Calculated properties

bcc Fe, (001) facet, 14.2 Å thick layer by RPBE (remark: doubtful: it includes the strain energy of another functional's geometry) -> surface energy per unit area 2.37 J m⁻² [observed: Fe (δ, Im-3m): mean surface energy = 2.22 J/m² (high temperature, near melting point)]
W2Mo5 (space group C2/m), (110) surface, 13.0 Å film by SevenNet-l3i5 (machine-learned potential) -> surface energy per unit area 3.23 J m⁻²
WMoC (space group P2_12_12), (001) facet, 12.0 Å thick layer by GGA-PBEsol -> surface energy per unit area 3.62 J m⁻²
B2AsSb (space group R3m), (11-20) facet, 7.1 Å thick layer by GGA-PBE (remark: doubtful: it includes the strain energy of another functional's geometry) -> surface energy per unit area 1.17 J m⁻²